First-principles data

## glassy GeSe2, reaction Se-Se + CH3OH → Se-OCH3 + H-Se of one molecule with one Se-Se bond, d(Se–Se) = 2.34 Å for a single typical bond, attacked Se: 1 Se, 1 Ge, leaving Se: 1 Se, 1 Ge, 98° to the bond
rev-vdW-DF2 on r2SCAN+rVV10 geometries results
remark: barely checked against measurements; a learned potential made the glass; other bonds change too; probably about 0.2 eV too low, to judge by coupled cluster on molecules; counted from a lower form of the glass
transition-state energy (relative to the free gas and the empty glass): 1.60 eV